Compound	Symmetry	Functional	Remark	Result
rhombohedral HgGa$_{4}$As$_{4}$Se(0001) surface	R3m, rhombohedral	r²SCAN+rVV10	may be polar	E$_{surf}$ 0.81 J/m^2
tetragonal BaAg$_{2}$GeS$_{4}$	I-42m, tetragonal	HSE06 with spin-orbit coupling where it matters, averaged at 300 K, over all directions	-	⟨m$_{h}$*⟩ (HSE06) 0.56 m_0
CdIn2SnN4	I-42m	r²SCAN+rVV10	-	magnetic moment 0.00 μB per atom
tetragonal Ba$_{5}$Sc$_{2}$NbO$_{9}$Br$_{2}$	P4mm, tetragonal	r²SCAN	-	mass density 5.64 g/cm3; energy above the convex hull of competing phases 37 meV/atom; cohesive energy per atom 5.95 eV/atom; DOS at E$_{F}$ 0.11 per eV per atom